DFT results

Formula & Space group & Case & Theory & Remark & Result & lab value \\
\hline
ordered Sn0.5Si0.5O2 & P21/c, monoclinic & - & DFT (PBE) & - & harmonic average of the effective mass of holes over crystal directions 1.595 mₑ & - \\
SnOS & P213 & Ta substituting for Sn, 1 in 8 & PET-OMat-S (machine-learned potential) & - & ΔE_sub -3.63 eV & - \\
ordered In0.5Ga0.5Se0.5Te0.5 & R3m, rhombohedral & free-standing 2D crystal, 2 layers & PBE+D3(BJ) & doubtful & valence band maximum below the vacuum level 4.84 eV & - \\
(111) L12 LiAl3 surface & - & 6.9 Å film & LDA (VWN) & - & computed bandgap 0.00 eV & - \\
ordered W0.5Mo0.5S1.5Te0.5 & P3m1, trigonal & Sb-for-W substitution (next to 3 S and 3 Te), 1 in 6 & vdW-DF-cx & doubtful & M_tot per cell 0.002 Bohr magnetons; largest atomic spin magnetic moment 0.001 Bohr magnetons & - \\
(11-20) wurtzite BeTe surface & P63mc, hexagonal & 16.0 Å film & DFT (PBEsol) & - & computed bandgap 2.11 eV & bulk BeTe (zinc blende, F-43m): band gap 2.8 eV (300 K, indirect, optical reflection) \\
InSbTe3 & R3m, rhombohedral & free-standing 2D crystal, 1 layer & PBE+D3(BJ) & - & ΔEf -0.10 eV/atom & - \\
Cd6S3Te2Se & P31m, trigonal & - & revPBE & - & harmonic average of the effective mass of holes over crystal directions 0.203 mₑ & - \\
K4SnTe4 & P-43m, cubic & - & DFT (PBEsol) & - & a 7.138 Å & - \\
ordered Zr0.5Ti0.5O2 & P21/m, monoclinic & - & PET-OMat-S (machine-learned potential) & - & cell volume per atom 12.0 Å^3/atom & - \\
(010) Fe3PtPdNi surface & Amm2, orthorhombic & 5.5 Å film & DFT (PBEsol) & - & specific surface energy 2.46 J/m² & - \\
tetragonal SrZrO3 & I4/mcm & - & SevenNet-l3i5+D3(BJ) (machine-learned potential) & - & ΔEf -3.32 eV/atom & SrZrO3 (Pnma): formation enthalpy -1767.3 kJ/mol, or -3.6634 eV/atom (298 K) \\
WMoN & I-4m2 & (100) surface, 6.3 Å film & DFT (PBEsol) & - & E_vac − EF 4.10 eV & - \\
ordered Sn0.5Ge0.5S0.5Se1.5 & P3m1, trigonal & Bi-for-Se substitution (site 3 of 3), 1 in 12 & PBE+D3(BJ) & - & ΔE_sub 0.15 eV & - \\
1T-NbS2 & - & free-standing 2D crystal, 5 layers & DFT (PBEsol) & - & E_vac − EF 5.50 eV & - \\
β-cristobalite SiO2 & I-42d & N substituting for O, 1 in 16 & SevenNet-0 (machine-learned potential) & - & ΔE_sub 5.35 eV & - \\